Within r²SCAN, an O atom (bonded to 2 In and 1 Ga; 2.57 Å from the defect) at an O vacancy (charge 0; the missing O was bonded to 3 In and 1 Zn; nearest metals In at 1.4 Å, In at 2.0 Å, In at 2.7 Å, Zn at 2.7 Å and Ga at 3.1 Å) in a-InGaZnO4 model prepared by cooling at 3 K/ps (remark: such values missed their lab check; a learned potential made the glass; it may ionize in a larger cell; the sign means little, as η is near 1) is found to have a quadrupole coupling C_Q of ¹⁷O of 4.74 MHz and a field-gradient asymmetry η of 0.93.